First-principles data

| formula | space group | case | theory | result |
|---|---|---|---|---|
| CoNiCu3 | I4mm | - | r2SCAN+rVV10 | density of states within about 0.2 eV of the Fermi level 0.565 states/eV per atom; spin polarisation near the Fermi level -47.97 %; largest spin moment on one atom 1.983 μB |
| CsRb3Cd2Sn2 | Pm | neutral V_Rb (site 1 of 3), vs. pure elements, 32 atoms/cell | DFT (r2SCAN) | formation energy 1.21 eV |